Q: What does ωB97M-V/SMD//B3LYP-D4 give for aqueous Si-N acid hydrolysis of Si(NH₂)₃-NH₂ (SiN cluster model) with H₃O⁺ (associative attack at 1 molar etchant, with 3 more water molecules included explicitly) (remark: this method missed its lab check; ωB97M-V's Si-N barriers are far below those from measured etch rates)?
A: The gas-phase electronic part of the Gibbs energy barrier at 25 °C is 20.2 kJ/mol, the continuum solvation part of the Gibbs energy barrier at 25 °C is 36.1 kJ/mol, the zero-point part of the Gibbs energy barrier at 25 °C is -12.9 kJ/mol, the thermal enthalpy part of the Gibbs energy barrier at 25 °C is 2.7 kJ/mol and the entropic (-TΔS) part of the Gibbs energy barrier at 25 °C is -7.1 kJ/mol.

Task: estimate the ωB97M-V/SMD//B3LYP-D4 result for the aqueous cleavage of the Si-N bond of Si(NH2)3-NHSi(CH3)3 (a cluster model of SiCN) by HF with H3O⁺ (3 further explicit waters, etchant at 1 mol/L, its parts already together, associative path) (remark: this method missed its lab check; probably overstates the barrier, as another protonated group would leave first; ωB97M-V's Si-N barriers are far below those from measured etch rates).
Answer: gas-phase electronic part of the Gibbs energy barrier at 25 °C 26.8 kJ/mol, continuum solvation part of the Gibbs energy barrier at 25 °C 24.7 kJ/mol, zero-point part of the Gibbs energy barrier at 25 °C -2.0 kJ/mol, thermal enthalpy part of the Gibbs energy barrier at 25 °C -1.0 kJ/mol and entropic (-TΔS) part of the Gibbs energy barrier at 25 °C 2.5 kJ/mol